{"formula": "rutile TiO2", "case": "+1% uniaxial strain along [001]", "xc": "Buckingham (force field)", "energy relative to the unstrained structure [meV per atom]": 1.143, "uniaxial stress σ (positive in tension) [GPa]": 3.599}
{"formula": "dyscrasite (Ag3Sb)", "sg": "Pmm2", "case": "+2% uniaxial strain along [001]", "xc": "optB88-vdW", "remark": "doubtful", "energy relative to the unstrained structure [meV per atom]": 1.133}
{"formula": "Y3AlO6", "sg": "Cm", "xc": "PBE", "ρ [g cm⁻³]": 4.356, "average nearest-neighbor distance ⟨dNN⟩ [Å]": 2.028, "lattice parameter a [Å]": 12.12, "b-axis length [Å]": 3.402, "unit cell dimension c [Å]": 7.549, "conventional-cell β [deg]": 107.3}
{"formula": "Mg2GeO4", "sg": "P-3m1", "case": "+1.6% uniaxial strain along [11-20]", "xc": "r2SCAN", "remark": "doubtful", "reciprocal of the direction-averaged inverse hole effective mass [m₀]": 7.089}
{"formula": "ordered Cd0.5Hg0.5Te", "sg": "P3m1", "case": "+1% uniaxial strain along [11-20], other dimensions held", "xc": "PBE", "lowest zone-center optical phonon frequency (negative if imaginary) [1/cm]": 20.87}
{"formula": "CoNi3Si8", "sg": "R-3m", "case": "-0.5% biaxial strain in the (0001) plane", "xc": "PET-MAD-S 1.6 (machine-learned potential)", "volume [A^3/atom]": 12.7}
{"formula": "Fe-Co-Pd compound Fe3Co2Pd", "sg": "Cmmm", "xc": "PET-OMat-S (machine-learned potential)", "lowest zone-center optical phonon frequency (negative if imaginary) [1/cm]": 88.94}
{"formula": "ordered Sr0.5Ca0.5O", "sg": "P4/mmm", "xc": "MACE-MPA-0 (machine-learned potential)", "enthalpy of formation [eV atom⁻¹]": -2.93}
{"formula": "Au-In compound Au2In", "sg": "P6_3/mmc", "xc": "optB88-vdW", "remark": "doubtful: it includes the strain energy of another functional's geometry", "enthalpy of formation [eV atom⁻¹]": -0.09}
{"formula": "thallium tantalum niobium oxide Tl6TaNbO8", "sg": "Amm2", "xc": "MACE-MPA-0 (machine-learned potential)", "lowest zone-center optical phonon frequency (negative if imaginary) [1/cm]": -39.04}
{"formula": "rock-salt MgSe", "sg": "Fm-3m", "xc": "PBE", "G_Hill [GPa]": 41.73, "VRH Young's modulus [GPa]": 102.0, "elastic stiffness c11 [GPa]": 115.2, "elastic stiffness c12 [GPa]": 34.17, "elastic stiffness c44 [GPa]": 42.54}
{"formula": "CaTeO4", "sg": "P6_222", "xc": "PW91", "electron effective mass [m₀]": 0.53}
{"formula": "scandium lutetium titanium oxide ScLuTi2O6", "sg": "P-3m1", "xc": "PBE", "enthalpy of formation [eV atom⁻¹]": -3.22}
{"formula": "Cu2Al3", "sg": "Immm", "xc": "PW91", "electronic density of states near the Fermi level (within about 0.2 eV) [states/eV per atom]": 0.348}
{"formula": "scandium yttrium oxide ScYO3", "sg": "R-3c", "xc": "PBE", "electron effective mass [m₀]": 0.67}
{"formula": "MoSeTe", "case": "two-dimensional crystal", "xc": "LAK", "remark": "doubtful", "ionization energy [eV]": 5.71}
{"formula": "Li6O2ClBr", "sg": "P4/mmm", "case": "+3.6% uniaxial strain along [001]", "xc": "MACE-MPA-0 (machine-learned potential)", "remark": "without LO-TO splitting", "highest optical phonon frequency at Γ [1/cm]": 525}
{"formula": "ScInGa2O6", "sg": "R3", "case": "+0.75% biaxial strain in the (0001) plane", "xc": "MACE-MPA-0 (machine-learned potential)", "volume [A^3/atom]": 11.4}
{"formula": "AuGaSe2", "sg": "P4/nmm", "xc": "PBEsol", "remark": "doubtful: it includes the strain energy of another functional's geometry", "enthalpy of formation [eV atom⁻¹]": -0.18}
{"formula": "MgZnO2", "sg": "P3m1", "xc": "r2SCAN", "volume [A^3/atom]": 11.8}
{"formula": "lanthanum lead titanium oxide La2PbTiO6", "sg": "R-3", "xc": "SevenNet-0 (machine-learned potential)", "G_Hill [GPa]": 36.18, "VRH Young's modulus [GPa]": 96.57, "elastic stiffness c11 [GPa]": 194.5, "elastic stiffness c12 [GPa]": 105.1, "elastic stiffness c13 [GPa]": 44.53, "elastic stiffness c33 [GPa]": 135.5}
{"formula": "titanium tin sulfide TiSnS4", "sg": "P-3m1", "case": "on the lattice of HfSnS4", "xc": "LDA (VWN)", "reciprocal of the direction-averaged inverse hole effective mass [m₀]": 0.828}
{"formula": "Ce-Cu-Zn compound CeCuZn", "sg": "Imm2", "xc": "LDA", "electronic density of states near the Fermi level (within about 0.2 eV) [states/eV per atom]": 2.101, "DOS spin polarization near EF [%]": 44.52, "largest atomic spin magnetic moment [Bohr magnetons]": 0.394}
{"formula": "strontium hafnium titanium oxide Sr3HfTi2O9", "sg": "Cmmm", "case": "+2% biaxial strain in the (001) plane", "xc": "MACE-MPA-0 (machine-learned potential)", "volume [A^3/atom]": 13.3}